Calculated properties

## PbS (I4/mmm), neutral S vacancy, under +2.25% of biaxial strain in the (001) plane, 32-atom cell
PBE results
mean outward NN displacement Δr around the defect: -0.026 Å
maximum host-atom displacement Δr_max: 0.045 Å

## orthorhombic ordered W₀.₇₅Mo₀.₂₅Si₂ (No. 65), neutral vacancy on the W sublattice (VW) (site 1 of 2), 36 atoms/cell
PBE results
mean outward NN displacement Δr around the defect: -0.044 Å
maximum host-atom displacement Δr_max: 0.083 Å

## trigonal CuZnO₂ (No. 156), neutral vacancy on the Cu sublattice (VCu), 36 atoms/cell
LDA results
mean outward NN displacement Δr around the defect: 0.418 Å
maximum host-atom displacement Δr_max: 1.057 Å

## hexagonal MgY (No. 187), neutral vacancy on the Y sublattice (VY) (next to 3 Mg and 9 Y), 24 atoms/cell
r²SCAN results
mean outward NN displacement Δr around the defect: -0.015 Å
maximum host-atom displacement Δr_max: 1.034 Å

## Al4As3Bi (P3m1), neutral As vacancy (site 1 of 3), 32-atom cell
PBEsol results
mean outward NN displacement Δr around the defect: -0.377 Å
maximum host-atom displacement Δr_max: 0.908 Å

## lautite (CuAsS), neutral vacancy on the As sublattice (VAs), 24 atoms/cell
PBEsol results
mean outward NN displacement Δr around the defect: -0.038 Å
maximum host-atom displacement Δr_max: 0.487 Å

## C15 yttrium dialuminide, neutral Y-on-Al antisite (YAl), 24 atoms/cell
r²SCAN results
mean outward NN displacement Δr around the defect: 0.103 Å
maximum host-atom displacement Δr_max: 0.105 Å

## monoclinic KInP₂S₇ (No. 5), neutral vacancy on the S sublattice (VS) (site 4 of 4), 33 atoms/cell
PBE results
mean outward NN displacement Δr around the defect: -0.310 Å
maximum host-atom displacement Δr_max: 0.667 Å

## tetragonal ordered Hf₀.₈Ti₀.₂N (No. 139), neutral vacancy on the N sublattice (VN) (next to 6 Hf), 50 atoms/cell
PBEsol results
mean outward NN displacement Δr around the defect: 0.031 Å
maximum host-atom displacement Δr_max: 0.050 Å

## w-aluminium nitride, neutral vacancy on the N sublattice (VN), 36 atoms/cell
r²SCAN results
mean outward NN displacement Δr around the defect: -0.034 Å
maximum host-atom displacement Δr_max: 0.073 Å

## trigonal TiMoN (No. 156), neutral Ti-on-Mo antisite (TiMo), 27 atoms/cell
r²SCAN results
mean outward NN displacement Δr around the defect: -0.037 Å
maximum host-atom displacement Δr_max: 0.038 Å

## cubic CoTiF₆ (No. 225), neutral vacancy on the F sublattice (VF), 32 atoms/cell
r²SCAN results
remark: not the ground state
mean outward NN displacement Δr around the defect: 0.047 Å
maximum host-atom displacement Δr_max: 0.219 Å

## trigonal WSeTe (No. 164), neutral vacancy on the Te sublattice (VTe), 24 atoms/cell
rev-vdW-DF2 results
mean outward NN displacement Δr around the defect: -0.130 Å
maximum host-atom displacement Δr_max: 0.166 Å

## orthorhombic LiCu₃ (No. 69), neutral vacancy on the Cu sublattice (VCu) (site 2 of 2), -0.5% biaxial strain in the (110) plane, 32-atom supercell
PBE results
mean outward NN displacement Δr around the defect: -0.008 Å
maximum host-atom displacement Δr_max: 0.125 Å

## monoclinic Y₂Sc₃N₅ (No. 12), neutral vacancy on the Sc sublattice (VSc) (site 1 of 2), 30 atoms/cell
LDA results
mean outward NN displacement Δr around the defect: 0.189 Å
maximum host-atom displacement Δr_max: 0.199 Å

## rhombohedral CrCo₃Si₄ (No. 146), neutral vacancy on the Si sublattice (VSi) (next to 6 Co, 1 Cr and 6 Si), 32 atoms/cell
PBEsol results
mean outward NN displacement Δr around the defect: -0.026 Å
maximum host-atom displacement Δr_max: 0.101 Å

## tetragonal ordered K₀.₅Na₀.₅LiSe (No. 99), neutral Na-on-K antisite (NaK), 24 atoms/cell
PBE results
mean outward NN displacement Δr around the defect: -0.044 Å
maximum host-atom displacement Δr_max: 0.080 Å

## MgCd4Se3Te2 (Cm), neutral Te vacancy (next to 4 Cd), 30-atom cell
r²SCAN results
mean outward NN displacement Δr around the defect: -0.422 Å
maximum host-atom displacement Δr_max: 0.804 Å

## Rb3KH2F2 (I4/mmm), neutral H vacancy, 32-atom cell
r²SCAN results
mean outward NN displacement Δr around the defect: 0.059 Å
maximum host-atom displacement Δr_max: 0.101 Å

## trigonal ordered Sn₀.₂₅Ge₀.₃₇₅Si₀.₃₇₅ (No. 156), neutral vacancy on the Si sublattice (VSi) (site 1 of 3), 32 atoms/cell
PBEsol results
mean outward NN displacement Δr around the defect: -0.504 Å
maximum host-atom displacement Δr_max: 1.510 Å

## cubic TiH (titanium monohydride) (No. 225), neutral vacancy on the H sublattice (VH), 54 atoms/cell
r²SCAN results
mean outward NN displacement Δr around the defect: -0.027 Å
maximum host-atom displacement Δr_max: 0.027 Å

## trigonal ordered MoS₀.₇₅SeTe₀.₂₅ (No. 156), neutral Se-on-Mo antisite (SeMo) (site 3 of 4), 36 atoms/cell
rev-vdW-DF2 results
mean outward NN displacement Δr around the defect: 0.150 Å
maximum host-atom displacement Δr_max: 0.217 Å

## Ag2InGaS4 (I-4), neutral Ag-on-Ga antisite, 32-atom cell
PBE results
mean outward NN displacement Δr around the defect: 0.157 Å
maximum host-atom displacement Δr_max: 0.162 Å

## Hf3Ti3C2N4 (Cm), neutral Ti vacancy (next to 3 C and 3 N), 36-atom cell
r²SCAN results
mean outward NN displacement Δr around the defect: 0.112 Å
maximum host-atom displacement Δr_max: 0.157 Å

## rhombohedral Cu₂O (dicopper oxide) (No. 166), neutral vacancy on the O sublattice (VO), 24 atoms/cell
PBEsol results
mean outward NN displacement Δr around the defect: -0.263 Å
maximum host-atom displacement Δr_max: 0.403 Å

## ZrSSe (Imma), neutral Se vacancy, 24-atom cell
r²SCAN results
mean outward NN displacement Δr around the defect: 0.319 Å
maximum host-atom displacement Δr_max: 0.365 Å

## trigonal MoSi₂C₃ (No. 156), neutral vacancy on the C sublattice (VC) (site 5 of 6), 48 atoms/cell
r²SCAN results
mean outward NN displacement Δr around the defect: -0.255 Å
maximum host-atom displacement Δr_max: 0.281 Å

## 2H-tungsten(IV) sulfide, neutral vacancy on the S sublattice (VS), 24 atoms/cell
r²SCAN+D3(BJ) results
mean outward NN displacement Δr around the defect: -0.043 Å
maximum host-atom displacement Δr_max: 0.049 Å

## rhombohedral LiAgTa₂O₆ (No. 146), neutral Ag-on-Li antisite (AgLi), 40 atoms/cell
PBEsol results
mean outward NN displacement Δr around the defect: 0.115 Å
maximum host-atom displacement Δr_max: 0.168 Å

## trigonal InGa₂P₃ (No. 156), neutral vacancy on the P sublattice (VP) (next to 1 Ga and 3 In), 24 atoms/cell
PBEsol results
mean outward NN displacement Δr around the defect: -0.203 Å
maximum host-atom displacement Δr_max: 0.360 Å

## orthorhombic Co₂NiSi₆ (No. 71), neutral Co-on-Ni antisite (CoNi), 36 atoms/cell
PBE results
mean outward NN displacement Δr around the defect: -0.025 Å
maximum host-atom displacement Δr_max: 0.029 Å

## BeCdSi2P4 (I-4), neutral Be vacancy, 32-atom cell
PBE results
mean outward NN displacement Δr around the defect: -0.064 Å
maximum host-atom displacement Δr_max: 0.079 Å